Relaxed structures from a DFT study of these cases:
- tricarbonyl(trimethylenemethane)ruthenium adsorbed on a full inhibitor layer of aniline (bound by aniline + OH* → C6H6N* + H2O; 2.7 per nm²) on amorphous MoO3 with 4.1 OH per nm² (a model of molybdenum's native oxide)
- the reaction O-H* + Ru(tmm)(CO)3 → O-Ru(CO)3(tmm·H)* (Ru(tmm)(CO)3 = tricarbonyl(trimethylenemethane)ruthenium) at a full inhibitor layer of aniline (bound by aniline + OH* → C6H6N* + H2O; 2.7 per nm²) on amorphous MoO3 with 4.1 OH per nm² (a model of molybdenum's native oxide)
- the reaction Ru(tmm)(CO)3 → Ru(tmm)(CO)2* + CO (Ru(tmm)(CO)3 = tricarbonyl(trimethylenemethane)ruthenium) at a full inhibitor layer of aniline (bound by aniline + OH* → C6H6N* + H2O; 2.7 per nm²) on amorphous MoO3 with 4.1 OH per nm² (a model of molybdenum's native oxide)
- tricarbonyl(trimethylenemethane)ruthenium adsorbed on a full inhibitor layer of aniline (bound by aniline + OH* → C6H6N* + H2O; 2.7 per nm²), less one molecule per cell, on amorphous MoO3 with 4.1 OH per nm² (a model of molybdenum's native oxide)
- the reaction O-H* + Ru(tmm)(CO)3 → O-Ru(CO)3(tmm·H)* (Ru(tmm)(CO)3 = tricarbonyl(trimethylenemethane)ruthenium) at a full inhibitor layer of aniline (bound by aniline + OH* → C6H6N* + H2O; 2.7 per nm²), less one molecule per cell, on amorphous MoO3 with 4.1 OH per nm² (a model of molybdenum's native oxide)
- the reaction Ru(tmm)(CO)3 → Ru(tmm)(CO)2* + CO (Ru(tmm)(CO)3 = tricarbonyl(trimethylenemethane)ruthenium) at a full inhibitor layer of aniline (bound by aniline + OH* → C6H6N* + H2O; 2.7 per nm²), less one molecule per cell, on amorphous MoO3 with 4.1 OH per nm² (a model of molybdenum's native oxide)
- the reaction [C6H6N]* + Ru(tmm)(CO)3 → [C6H6N]Ru(tmm)(CO)2* + CO (Ru(tmm)(CO)3 = tricarbonyl(trimethylenemethane)ruthenium) at a full inhibitor layer of aniline (bound by aniline + OH* → C6H6N* + H2O; 2.7 per nm²), less one molecule per cell, on amorphous MoO3 with 4.1 OH per nm² (a model of molybdenum's native oxide)

They can include metastable forms and reference structures, such as a clean host or a free molecule. Learned potentials proposed many of the starting structures, and made any amorphous part.

A slab (C25H27Mo24N3O75Ru), relaxed in r2SCAN+rVV10 with the first 43 atoms held:
155
Lattice="13 0 0 -6.5 11.2583 0 0 0 30" pbc="T T F"
O -2.151 4.494 6
O -0.95 9.185 7.229
O 8.567 1.091 7.396
Mo -2.117 4.834 7.626
O -1.539 6.527 7.747
O 6.435 5.624 7.984
O 9.152 5.327 8.115
O -0.499 4.087 8.322
O 10.257 3.019 8.43
O 5.813 8.746 8.506
O 2.169 2.164 8.592
O 3.189 4.625 8.637
Mo -1.074 8.255 8.609
O 0.763 7.199 8.722
Mo 8.963 1.84 8.828
O 2.924 8.847 8.979
O 7.749 3.328 9.081
Mo 7.602 5.463 9.164
O -2.623 8.65 9.317
O 4.824 2.537 9.488
Mo 2.947 3.269 9.6
O 0.022 9.267 9.84
O 9.829 0.616 9.915
O -0.38 1.605 9.937
O 7.693 7.056 9.885
Mo 1.635 8.255 9.87
Mo -0.291 3.282 9.985
O -5.095 9.765 10.029
O 7.378 1.193 10.089
Mo 6.277 8.704 10.109
O -2.503 11.09 10.23
Mo 6.331 2.698 10.397
O 1.331 3.843 10.587
O 6.424 4.612 10.554
O -1.199 6.78 10.633
O 5.244 7.024 10.683
O 5.21 9.742 10.908
Mo -3.538 9.984 10.949
O 9.081 5.018 10.977
O -1.529 3.874 11.064
O 2.178 7.141 11.236
O 3.85 4.557 11.278
O 2.118 9.838 11.312
O 2.924 2.025 11.414
Mo 9.049 0.247 11.625
O 9.104 2.439 11.673
Mo 4.882 5.781 11.895
O -2.701 8.584 12.005
O 6.025 2.51 12.071
Mo 9.668 4.035 12.282
Mo -1.515 7.21 12.261
O 7.199 8.262 12.342
O -4.108 10.87 12.351
O 10.33 0.17 12.696
O 0.131 7.758 12.764
O 7.567 0.545 12.856
O -2.139 5.699 12.918
Mo 2.679 1.699 13.112
O 6.105 5.132 13.089
O 3.925 6.717 13.078
O 0.769 1.74 13.246
Mo 1.988 7.279 13.241
O 4.595 0.836 13.3
O 11.059 2.936 13.518
O 8.559 4.341 13.592
O 3.165 3.16 13.783
Mo 6.22 1.208 13.868
Mo 7.224 8.374 14.075
O 1.577 5.975 14.228
O 2.271 8.648 14.197
Mo -0.678 2.061 14.4
O 6.46 2.846 14.628
O -1.834 7.825 14.569
O 5.905 9.386 14.642
O -4.284 9.03 14.709
O 7.182 6.701 14.837
O 2.663 0.774 14.93
Mo 6.682 4.748 14.898
O 6.35 0.196 15.25
O 11.69 0.611 15.263
O -0.05 3.063 15.584
O -2.285 4.706 15.625
H 3.076 10.201 15.595
O 5.248 4.982 15.712
H -1.356 10.642 15.729
H 8.461 6.764 15.924
Mo -2.52 8.241 16.089
O -2.189 10.203 16.073
O 7.888 4.554 16.254
N 3.582 9.823 16.395
O -3.733 6.809 16.49
Mo -3.942 11.222 16.506
Mo 5.47 10.271 16.568
O -5.71 11.219 16.686
H 1.071 10.516 16.759
Mo 9.716 4.381 16.939
O 9.836 2.711 17.22
O -1.383 7.794 17.251
O 6.248 8.926 17.285
O -3.953 9.337 17.328
H 0.079 6.122 17.373
H -4.855 8.966 17.389
C 2.751 9.331 17.389
C 1.439 9.816 17.497
H 2.33 5.172 17.618
O 3.145 1.025 17.669
O 5.945 2.707 17.869
C 6.024 1.585 17.953
C 0.224 5.233 17.972
H 7.588 6.55 17.973
C 1.493 4.691 18.111
H 10.572 0.341 18.241
H -2.037 6.195 18.23
H 4.248 8.056 18.273
N 4.954 11.089 18.276
C 3.237 8.435 18.355
N -2.175 5.207 18.452
C -0.867 4.617 18.589
C 0.647 9.44 18.568
H -0.349 9.854 18.659
H 6.572 5.269 18.798
C 1.684 3.536 18.857
C 7.408 5.956 18.855
H 2.673 3.11 18.961
H -5.644 10.141 19.055
C -0.683 3.441 19.309
H -3.769 7.877 19.293
C 0.59 2.909 19.446
C 2.42 8.037 19.397
C 1.127 8.541 19.515
C 5.476 11.079 19.551
H -1.533 2.949 19.765
C 6.74 10.542 19.843
C 8.732 3.264 19.895
Ru 9.211 5.081 19.929
H 0.728 2.001 20.021
O 8.336 2.187 20.014
C 7.741 6.528 20.125
H 2.794 7.33 20.128
C -4.061 7.304 20.167
H 0.497 8.232 20.341
H 10.213 0.737 20.38
C 11.2 0.347 20.601
H -3.724 7.687 21.123
C -5.792 10.549 21.146
H 6.709 4.966 21.222
C 7.544 5.655 21.241
C -2.582 4.874 21.377
H -4.811 10.138 21.355
C 11.684 0.356 21.895
H 7.86 5.985 22.223
C 6.444 11.088 22.176
O -1.922 4.77 22.31
H 11.076 0.77 22.689
H -6.176 11.099 23.19

A slab (C24H27Mo24N3O74Ru), relaxed in r2SCAN+rVV10 with the first 43 atoms held:
153
Lattice="13 0 0 -6.5 11.2583 0 0 0 30" pbc="T T F"
O -2.151 4.494 6
O -0.95 9.185 7.229
O 8.567 1.091 7.396
Mo -2.117 4.834 7.626
O -1.539 6.527 7.747
O 6.435 5.624 7.984
O 9.152 5.327 8.115
O -0.499 4.087 8.322
O 10.257 3.019 8.43
O 5.813 8.746 8.506
O 2.169 2.164 8.592
O 3.189 4.625 8.637
Mo -1.074 8.255 8.609
O 0.763 7.199 8.722
Mo 8.963 1.84 8.828
O 2.924 8.847 8.979
O 7.749 3.328 9.081
Mo 7.602 5.463 9.164
O -2.623 8.65 9.317
O 4.824 2.537 9.488
Mo 2.947 3.269 9.6
O 0.022 9.267 9.84
O 9.829 0.616 9.915
O -0.38 1.605 9.937
O 7.693 7.056 9.885
Mo 1.635 8.255 9.87
Mo -0.291 3.282 9.985
O -5.095 9.765 10.029
O 7.378 1.193 10.089
Mo 6.277 8.704 10.109
O -2.503 11.09 10.23
Mo 6.331 2.698 10.397
O 1.331 3.843 10.587
O 6.424 4.612 10.554
O -1.199 6.78 10.633
O 5.244 7.024 10.683
O 5.21 9.742 10.908
Mo -3.538 9.984 10.949
O 9.081 5.018 10.977
O -1.529 3.874 11.064
O 2.178 7.141 11.236
O 3.85 4.557 11.278
O 2.118 9.838 11.312
O 2.924 2.026 11.416
Mo 9.05 0.247 11.625
O 9.106 2.435 11.672
Mo 4.883 5.781 11.896
O -2.705 8.581 12.004
O 6.024 2.508 12.07
Mo 9.671 4.033 12.278
Mo -1.517 7.21 12.26
O 7.19 8.265 12.351
O -4.108 10.872 12.35
O 10.33 0.17 12.697
O 0.13 7.761 12.764
O 7.567 0.541 12.859
O -2.137 5.696 12.909
Mo 2.683 1.702 13.116
O 6.103 5.134 13.095
O 3.923 6.718 13.077
Mo 1.984 7.271 13.238
O 4.598 0.831 13.3
O 0.773 1.761 13.252
O 11.055 2.934 13.529
O 8.563 4.342 13.586
O 3.182 3.16 13.784
Mo 6.222 1.206 13.87
Mo 7.218 8.373 14.084
O 1.572 5.954 14.205
O 2.266 8.63 14.213
Mo -0.673 2.071 14.41
O 6.471 2.848 14.618
O -1.848 7.819 14.56
O -4.292 9.032 14.718
O 5.898 9.379 14.662
O 7.183 6.7 14.843
O 2.659 0.774 14.928
Mo 6.698 4.742 14.898
O 6.347 0.206 15.261
O 11.719 0.607 15.269
O -0.056 3.079 15.594
O -2.233 4.829 15.556
H 3.11 10.075 15.569
O 5.277 4.966 15.739
H -1.356 10.641 15.705
H 8.444 6.776 15.947
Mo -2.525 8.241 16.083
O -2.186 10.199 16.052
O 7.927 4.542 16.231
N 3.606 9.79 16.412
O -3.744 6.823 16.504
Mo -3.926 11.23 16.513
Mo 5.485 10.277 16.58
H 1.054 10.37 16.612
O -5.689 11.233 16.716
Mo 9.784 4.394 16.851
O 9.972 2.718 17.032
O -1.382 7.799 17.24
O 6.269 8.946 17.316
O -3.932 9.348 17.342
H -4.835 8.982 17.413
C 2.764 9.357 17.423
C 1.426 9.779 17.437
H 0.13 6.274 17.544
O 3.192 1.028 17.662
H 2.396 5.359 17.763
C 0.279 5.324 18.039
H 7.622 6.561 18.012
H 10.584 0.38 18.22
C 1.558 4.802 18.164
H -2.023 6.175 18.231
N 4.955 11.11 18.277
N -2.135 5.174 18.405
C -0.815 4.614 18.538
H 4.284 8.252 18.482
C 3.256 8.592 18.493
C 0.619 9.49 18.523
H -0.399 9.859 18.541
C 1.757 3.573 18.777
H 6.587 5.244 18.756
H 2.752 3.16 18.867
C 7.432 5.916 18.855
C -0.62 3.37 19.131
H -5.683 10.111 19.101
C 0.662 2.857 19.252
H -3.719 7.769 19.407
H -1.472 2.81 19.496
O 8.24 2.085 19.621
C 8.684 3.149 19.629
C 2.423 8.272 19.552
C 1.108 8.729 19.58
C 5.448 11.088 19.563
H 0.808 1.893 19.724
Ru 9.226 4.938 19.846
C 6.694 10.523 19.88
C 7.78 6.391 20.158
C -4.01 7.145 20.246
H 10.19 0.785 20.359
H 2.806 7.669 20.366
H 0.468 8.49 20.421
C 11.165 0.375 20.598
H 6.731 4.768 21.148
C 7.578 5.44 21.209
H -3.662 7.46 21.222
C -5.865 10.514 21.192
C -2.584 4.551 21.274
H -4.899 10.078 21.419
C 11.624 0.37 21.901
O -1.953 4.318 22.203
H 7.909 5.691 22.209
C 6.363 11.07 22.207
H 11.012 0.801 22.684
H -6.278 11.07 23.228
